Calculated properties

tetragonal Mg₃BN₃ (P4/mmm, tetragonal) | DFT-r2SCAN | relative energy E_rel (reference: P63/mmc structure) 49.29 meV atom⁻¹
orthorhombic Al₃Rh (Cmcm, orthorhombic) | WC (remark: doubtful: it includes the strain energy of another functional's geometry) | relative energy E_rel (reference: P63/mmc structure) -3.66 meV atom⁻¹
hexagonal BN (P6̄m2, hexagonal) | rev-vdW-DF2 | relative energy E_rel (reference: P63/mmc structure) -0.44 meV atom⁻¹
rock-salt BaO (Fm3̄m, cubic) | LAK (remark: doubtful: it includes the strain energy of another functional's geometry) | relative energy E_rel (reference: P63/mmc structure) -30.26 meV atom⁻¹